r2SCAN+rVV10 gives a shorted SrRuO3(001)/BaTiO3(001)/SrRuO3(001) MFM stack (tetragonal P4mm ferroelectric, RuO2 electrode termination) (17 cation planes thick, ending in BaO, cubic perovskite SrRuO3 strained to fit the film, abrupt single-domain model, with Pb in place of all the outermost cations at its top interface, polarized toward the top interface, planes counted from the interface that the polarization points away from) (remark: not checked against measurements) a PDOS of cation plane 13 at the Fermi level of 3.7e-05 per eV per cation, a PDOS of cation plane 14 at the Fermi level of 0.0035 per eV per cation, a PDOS of cation plane 15 at the Fermi level of 0.0015 per eV per cation, a PDOS of cation plane 16 at the Fermi level of 0.059 per eV per cation and a PDOS of cation plane 17 at the Fermi level of 0.073 per eV per cation. r2SCAN+rVV10 gives a metal–ferroelectric–metal stack (P4mm BaTiO3 (001) film, NiAl (001) electrodes with Ni termination, short-circuited) (17 cation-containing layers counted from one interface to the other in the polarization direction, BaO facing the electrodes, NiAl of CsCl type strained into registry with the film, atomically abrupt, monodomain) (remark: not checked against measurements) a PDOS of cation plane 13 at the Fermi level of 3.8e-06 per eV per cation, a PDOS of cation plane 14 at the Fermi level of 0.0011 per eV per cation, a PDOS of cation plane 15 at the Fermi level of 0.00030 per eV per cation, a PDOS of cation plane 16 at the Fermi level of 0.016 per eV per cation and a PDOS of cation plane 17 at the Fermi level of 0.036 per eV per cation. r2SCAN+rVV10 gives a T-phase (P4mm) PbTiO3 (001) layer between two grounded Pt (001) contacts (17 cation planes thick, ending in TiO2, fcc Pt strained to fit the film, abrupt single-domain model, with Sn in place of all the outermost cations at its top interface, polarized toward the top interface, planes counted from the interface that the polarization points away from) (remark: not checked against measurements) a PDOS of cation plane 13 at the Fermi level of 0.0039 per eV per cation, a PDOS of cation plane 14 at the Fermi level of 0.057 per eV per cation, a PDOS of cation plane 15 at the Fermi level of 0.012 per eV per cation, a PDOS of cation plane 16 at the Fermi level of 0.12 per eV per cation and a PDOS of cation plane 17 at the Fermi level of 0.069 per eV per cation. r2SCAN+rVV10 gives a metal–ferroelectric–metal stack (P4mm BaTiO3 (001) film, CoAl (001) electrodes with Co termination, short-circuited) (17 cation-containing layers counted from one interface to the other in the polarization direction, TiO2 facing the electrodes, CoAl of CsCl type strained into registry with the film, atomically abrupt, monodomain) (remark: not checked against measurements) a PDOS of cation plane 13 at the Fermi level of 0.0076 per eV per cation, a PDOS of cation plane 14 at the Fermi level of 0.00046 per eV per cation, a PDOS of cation plane 15 at the Fermi level of 0.050 per eV per cation, a PDOS of cation plane 16 at the Fermi level of 0.0094 per eV per cation and a PDOS of cation plane 17 at the Fermi level of 0.27 per eV per cation. r2SCAN+rVV10 gives a (001)-oriented ferroelectric PbTiO3 film (P4mm) sandwiched between short-circuited TiN(001) electrodes (17 cation planes thick, ending in TiO2, rock-salt TiN strained to fit the film, abrupt single-domain model, planes counted from the interface that the polarization points away from) (remark: not checked against measurements; the electrode is strained by up to 8.1%) a PDOS of cation plane 13 at the Fermi level of 0.62 per eV per cation, a PDOS of cation plane 14 at the Fermi level of 0.0063 per eV per cation, a PDOS of cation plane 15 at the Fermi level of 0.58 per eV per cation, a PDOS of cation plane 16 at the Fermi level of 0.0052 per eV per cation and a PDOS of cation plane 17 at the Fermi level of 0.041 per eV per cation.